r2SCAN run on Mo6VNb (Amm2, No. 38) finished: volume = 16 A^3/atom
r2SCAN run on Sn4Cu3PtCa2 (P-4m2, No. 115) finished: volume = 21 A^3/atom
r2SCAN+rVV10 run on PtAg2NaCl8 (P2/m, No. 10) finished: volume = 23 A^3/atom
r2SCAN run on AlGaBa (P4/nmm, No. 129) finished: volume = 28 A^3/atom